Computed values

Formula; Space group; Case; Theory; Remark; Result
Ge(100)-p(2×2) (clean, buckled dimers); -; Zr atom (bonded to 3 N and 5 C) of intact adsorbed ZrCp(NMe2)3, coverage 0.78 per nm²; PBEsol ΔSCF on r2SCAN+rVV10 geometries; "its lab check passed, but had no case like this; its calibration, in a metal, may not carry over; less sure, as electrons probably drifted into a level that the hole pulls down; less sure for a transition metal in a compound"; Zr 3d5/2 binding energy (referenced to the vacuum level of the adsorbate-free surface, calibrated to one measured line) 186.35 eV
pristine tetragonal SrTiO3(001) with TiO2 termination; -; etch step PF3(g) → F (on 1 Ti) + PF2 (on 1 O and 1 Ti) (PF3 breaking its P-F bond), 1.21 nm² cell; r2SCAN+rVV10; not checked against measurements; "Ea from the adsorbed state 0.02 eV; ETS − E_separated reactants -0.63 eV; energy barrier for the back reaction 1.54 eV; effective barrier, defined as the largest rise from any state to a later state 0.02 eV"
aqueous-phase conversion of [Ca(HSO4)(H2O)7]⁺ to [Ca(SO4)(H2O)7] with release of H⁺; -; ligand, in any protonation state: sulfate; PBE0-D3(BJ)/SMD//B3LYP-D4 with 12 explicit outer waters; "the same calculation in ωB97M-V/SMD missed its lab check; the method's mean absolute error on like measurements is 2.2 log units"; negative base-10 logarithm of the acid dissociation constant at 25 °C -0.2
α-quartz SiO2; P3221; Mg on Si's site next to a vacancy of O, net spin 1 μB at charge +1 and 0 μB at charge 0; HISS; "the carrier changes its orbital on the way; from an extrapolated curve; such barriers missed their lab check, and real ones can be far lower"; hole capture barrier Eb (classical, CCD, initial charge state q = 0) 0.06 eV
cleavage of Al(C2H5)3I* into Al(C2H5)3* and I* on the Al/Cu-terminated (101) surface of θ-phase CuAl2; -; -; harmonic transition-state theory on r2SCAN+rVV10//rev-vdW-DF2; "the same calculation in rev-vdW-DF2 missed its lab check on barriers; only an estimate, as no saddle converged"; "log10 of the rate constant of the forward reaction in s⁻¹ at 200 °C 10.4; log10 of the rate constant of the forward reaction in s⁻¹ at 300 °C 10.8; log10 of the rate constant of the forward reaction in s⁻¹ at 400 °C 11.1; log10 of the reverse rate constant in s⁻¹ at 300 °C, per site at unit coverages 5.8"
4H-silicon carbide; -; Zn-on-Si substitution, on the hexagonal site of Si, net spin 1 μB at charge -1 and 0 μB at charge -2; r2SCAN; such values missed their lab check; "FWHM at 0 K of the luminescence from electron capture by a centre of charge -1 0.37 eV; emission FWHM at 0 K for hole capture in charge state -2 0.27 eV"
amorphous In-Zn oxide (In:Zn = 2:1); -; "In atom (bonded to 4 O; 3.70 Å from the defect) at an O vacancy holding two H (charge 0; as two H on metals; the missing O was bonded to 4 In; nearest metals In at 1.7 Å, In at 2.4 Å, In at 2.4 Å, In at 2.8 Å and Zn at 3.7 Å)"; LAK on r2SCAN geometries; "such values missed their lab check, which had only other elements; a learned potential made the glass; includes a lasting rearrangement of the glass"; ¹¹⁵In quadrupole coupling C_Q (eQV_zz/h) 322 MHz
MoO2F2 adsorbed on CO-precovered Mo(110) with 10.7 CO per nm²; -; 1.12 nm² cell; RPBE//rev-vdW-DF2; "the same calculation in rev-vdW-DF2 missed its lab check on clean surfaces; it may split as it lands"; E_ads − E_ads(clean surface), positive if weaker 2.95 eV
2H-aluminum nitride; -; complex of a Zn-on-Al substitution and a Be-on-Al substitution, charge -1, spin 1/2, about Cs symmetry, nucleus: N with 1 Be at 1.81 Å, 2 Al at 1.90 Å and 1 Zn at 2.24 Å, with the most spin; HSE06; -; "¹⁴N isotropic hyperfine coupling constant 17.6 MHz; axial part b of the ¹⁴N hyperfine interaction (A∥ = a_iso + 2b) 30.8 MHz; quadrupolar coupling constant CQ for nitrogen-14 5.76 MHz; nuclear quadrupole coupling asymmetry η 0.02; site spin magnetisation (Voronoi-cell integration) 0.654 electrons; local s-channel spin population (PAW-sphere projection) 0.015 electrons"
wurtzite-structured Ga0.67Sc0.33N(0001) thin film with rhenium (0001) top and bottom electrodes shorted together; -; 8 cation planes thick, ordered alloy with zigzag chains of the rarer cation, hcp Re strained to fit the film, single domain; RPBE on r2SCAN+rVV10 geometries; "not checked against measurements; an interface reacted"; out-of-plane electric field Ez inside the film (negative if antiparallel to P) 0.8 MV/cm
gaseous SiI(NMe2)2; -; name: bis(dimethylamido)iodosilicon; binary-encounter-Bethe (BEB) theory on G0W0 levels//ωB97X-D3(BJ); not checked against measurements; "electron-impact ionisation rate coefficient for Maxwellian electrons at kT = 2 eV 1.4e-15 m³/s; electron-impact ionisation rate coefficient for Maxwellian electrons at kT = 3 eV 8.5e-15 m³/s; electron-impact ionisation rate coefficient for Maxwellian electrons at kT = 5 eV 4.6e-14 m³/s; electron-impact ionisation rate coefficient for Maxwellian electrons at kT = 10 eV 2.1e-13 m³/s"
Ru(0001), with a full layer of H in fcc hollows; -; "C atom (in C8H23N2Si; bonded to 2 H, N and C; C-N 1.46 Å, C-C 1.52 Å; one of 2 alike) of reacted SiH2(NEt2)2 (turned into C8H23N2Si (with H from the slab, on Ru)), coverage 0.63 per nm²"; r2SCAN on r2SCAN+rVV10 geometries; other products may be lower; "Bader charge on C in the ground state 0.39 e; range of initial-state C 1s core-level shifts among like atoms (max − min) 0.13 eV"
periclase (magnesia); -; complex of a Sc-on-Mg substitution and a Li-on-Mg substitution, in its lowest form at each charge; HSE06; "the supercell may bias an open shell's anisotropy; a charge isn't stable at this strain; not checked against measurements"; "CTL (+1/0) referenced to the valence band edge, cell volume changed hydrostatically by -1.5% -0.005 eV; (+1/0) transition level above the valence band maximum under -2% biaxial (001) in-plane strain, for the lowest-energy orientation -0.065 eV; Fermi level above EV at which the stable charge state changes between +1 and 0, for the lowest-energy defect orientation at -1% strain under uniaxial stress along [110] -0.020 eV; Fermi level above EV at which the stable charge state changes between +1 and 0, for the lowest-energy defect orientation at +1% strain under uniaxial stress along [110] -0.006 eV"
α-Al2O3; R-3c; interstitial Co, charge 0, spin 1/2, about C1 symmetry, nucleus: Al with 5 O at 1.81 to 2.22 Å and 1 Co at 2.07 Å, 2.07 Å from the atom with the most spin; PBEsol on HSE06 geometries; "this charge is never the stable one; the isotropic part lacks core polarization"; "²⁷Al isotropic hyperfine coupling constant -169 MHz; ²⁷Al dipolar hyperfine coupling b (A∥ = a_iso + 2b) -2.58 MHz"
amorphous indium gallium zinc oxide with an atomic ratio of In:Ga:Zn = 3:1:2; -; "H atom (of a hydroxyl; nearest O at 0.972 and 2.18 Å; its O has Zn at 1.88 Å (which has 4 O), Zn at 1.97 Å (5 O)) at interstitial H (charge +1; as a hydroxyl; nearest metals Zn at 2.3 Å, Zn at 2.5 Å, Zn at 2.8 Å, Ga at 3.1 Å and Zn at 3.1 Å)"; r2SCAN; "such values missed their lab check, which had only other elements; a learned potential made the glass"; "²H quadrupolar coupling constant (C_Q) 0.280 MHz; asymmetry parameter of the nuclear quadrupole interaction 0.05"
the gas-phase reaction NiBr2 + SiH4 → NiHBr + SiH3Br; -; -; CCSD(T)//PBE0-D3(BJ); "not checked against measurements; the saddle lies below the separated products; the program warned about an electronic state; a large T1 diagnostic; oxidative addition wasn't searched"; enthalpy of activation, ΔH‡, at T = 298 K for a single step, with separated reactants as the zero of enthalpy 75.4 kJ/mol